DFT results

| crystal | symmetry | theory | result |
|---|---|---|---|
| ZrTiPt | Imma, #74 | r2SCAN | average Bader volume per Zr atom 15.9 Å³; average Bader volume per Ti atom 12.6 Å³; average Bader volume per Pt atom 25.0 Å³ |
| Ni9CuSb2 | P4/mmm | r2SCAN | average Bader volume per Ni atom 11.2 Å³; average Bader volume per Cu atom 10.7 Å³; average Bader volume per Sb atom 16.0 Å³ |
| BaPdCuGe2 | I-4m2, #119 | r2SCAN | average Bader volume per Ba atom 25.6 Å³; average Bader volume per Pd atom 21.0 Å³; average Bader volume per Cu atom 15.9 Å³; average Bader volume per Ge atom 22.0 Å³ |
| Gd5Au2Sb | I4/mcm, #140 | r2SCAN | average Bader volume per Gd atom 22.4 Å³; average Bader volume per Au atom 32.3 Å³; average Bader volume per Sb atom 41.7 Å³ |
| Ba2PdUS5 | Cmc21, #36 | r2SCAN+rVV10 | average Bader volume per Ba atom 25.6 Å³; average Bader volume per Pd atom 19.4 Å³; average Bader volume per U atom 19.0 Å³; average Bader volume per S atom 27.9 Å³ |
| CuAu8Si2 | Immm, #71 | r2SCAN | average Bader volume per Cu atom 11.3 Å³; average Bader volume per Au atom 19.9 Å³; average Bader volume per Si atom 10.8 Å³ |
| TaSeS2 | Pnma, #62 | r2SCAN | average Bader volume per Ta atom 12.3 Å³; average Bader volume per Se atom 28.7 Å³; average Bader volume per S atom 24.7 Å³ |
| La2PdSn3 | Pmm2, #25 | r2SCAN | average Bader volume per La atom 24.7 Å³; average Bader volume per Pd atom 26.3 Å³; average Bader volume per Sn atom 30.6 Å³ |